DFT results

According to r²SCAN, CoPSe3 [R-3] has a density of states within about 0.2 eV of the Fermi level of 0.361 states/eV per atom.
According to PBEsol, CuN4Sc2Si [P-6m2] has a density of states within about 0.2 eV of the Fermi level of 0.473 states/eV per atom.
At the PBEsol level, BaAlSi [P-6m2] shows a density of states within about 0.2 eV of the Fermi level of 0.582 states/eV per atom, a mean Fermi velocity of 4.155 10⁵ m/s, a shear modulus (Hill average) of 38.99 GPa, a Young's modulus (Hill average) of 93.46 GPa, an elastic constant C11 of 120.3 GPa and an elastic constant C12 of 35.49 GPa.
At the MS2 level, a 2D form of Cl2N2SbV shows a density of states within about 0.2 eV of the Fermi level of 0.364 states/eV per atom.
At the LDA level, InGaPSb [P3m1] (on the lattice of InGaAsSb) shows a density of states within about 0.2 eV of the Fermi level of 0.150 states/eV per atom and a mean Fermi velocity of 3.395 10⁵ m/s.
According to r²SCAN, ThNi2H2 [P6/mmm] has a density of states within about 0.2 eV of the Fermi level of 0.517 states/eV per atom.
According to PBEsol, PdAu [R-3m] (+2.4% uniaxial strain along [1-100], other dimensions held) (remark: doubtful: the average over energy may be far from the value at the Fermi level itself, and can even change the other way) has a density of states within about 0.2 eV of the Fermi level of 0.671 states/eV per atom.
At the r²SCAN level, L11 CuNi (remark: doubtful) shows a density of states within about 0.2 eV of the Fermi level of 0.787 states/eV per atom.